Within Boltzmann equation in r2SCAN, molybdenum beryllium carbide (MoBe2C2) (P6_3/mmc, No. 194) (temperature: 300) (remark: without scattering by electrons) is found to have an avg. lattice thermal conductivity (LTC) at 300 K with the r2SCAN meta-GGA of 65.8 W/(m·K), a lowest principal lattice thermal conductivity at 300 K from the phonon Boltzmann equation with r2SCAN force constants of 42.47 W/(m·K) and a κ_L,max/κ_L,min at 300 K (r2SCAN, BTE) of 1.82.

sodium tin sulfide (Na2Sn2S3) (Cm, No. 8) was studied in r2SCAN+rVV10, where its mean atomic volume equals 25.3 Å^3/atom.